DFT (r2SCAN) gives tetragonal Hf₂Fe₂Ba₄O₁₁ in P4/mmm a G of 84 GPa and a Young's modulus E of 210 GPa.
DFT (r2SCAN) gives trigonal Au₅Ag₃Pt₄ in P3̄m1 a G of 32 GPa and a Young's modulus E of 90 GPa.
r²SCAN+rVV10 gives rhombohedral BiLiO₃ in R3̄ a G of 26 GPa and a Young's modulus E of 69 GPa.
DFT (r2SCAN) predicts that triclinic Fe₂MnMg₂H₁₀ in P1 has a G of 56 GPa and a Young's modulus E of 134 GPa.
DFT (r2SCAN) predicts that Ho3TaO7 in P1 has a G of 83 GPa and a Young's modulus E of 214 GPa.
r²SCAN+rVV10 predicts that monoclinic Bi₃AuCu in P2₁/m has a G of 14 GPa and a Young's modulus E of 39 GPa.
DFT (r2SCAN) predicts that cubic InAgMg in F4̄3m has a G of 17 GPa and a Young's modulus E of 47 GPa.
DFT (r2SCAN) predicts that cubic PtNi₃N in Pm3̄m has a G of 81 GPa and a Young's modulus E of 219 GPa.